## short-circuited Rh(111)/Hf0.5Zr0.5O2(111)/Rh(111) capacitor with the film in the ferroelectric Pca2_1 phase, 6 cation planes thick, ordered alloy, fcc Rh strained to fit the film, abrupt single-domain model, polarization counted from cubic fluorite, with 1/2 O removed and 1/2 N added for each outermost cation at its top interface, polarized away from the top interface
RPBE on r2SCAN+rVV10 geometries results
remark: not checked against measurements
out-of-plane electric field in the film (negative if it opposes the polarization): 2.0 MV/cm

## clean Cu2O(111) slab, surface Cu atom (bonded to O, and to C of the adsorbate; 0.5 Å below the adsorbate-free surface's top heavy atom) beside intact adsorbed hexafluoroacetylacetone (enol), at a coverage of 0.81/nm²
PBEsol ΔSCF on r2SCAN+rVV10 geometries results
remark: its lab check passed, but had no case like this; another termination may be more stable; the surface is metastable, as it has a lower form; includes a rearrangement of the slab; at best metastable, as a reacted form is lower; less sure for a transition metal in a compound
core-level Cu 2p3/2 binding-energy shift (relative to the substrate's own line): 0.43 eV